| crystal | case | method | remark | net Ru gain per ALD cycle at a substrate temperature of 100 °C [atoms/nm²] | net Ru gain per ALD cycle at a substrate temperature of 200 °C [atoms/nm²] |
|---|---|---|---|---|---|
| Ru-on-Ru(10-15) thermal ALD with a Ru(C6H6)(η⁴-1,3-C6H8) half-cycle followed by the O3 half-cycle | doses: 10 Pa for 2 s then 100 Pa for 10 s, with 5 s purges, chd: 1,3-cyclohexadiene | a mean-field microkinetic model on optB88-vdW//rev-vdW-DF2 (worse than guessing on published processes) | this model missed its lab check; every site acts as a step edge in the model; the precursor already loosens a ligand as it lands; the model has no sink for the precursor's carbon, so any that stays limits growth; saturation is unsure, as dense layers rebuild the surface; no growth of Ru, with solid RuO2 favoured; that may be false, as this functional puts deposition too far uphill | 0.00 | 0.00 |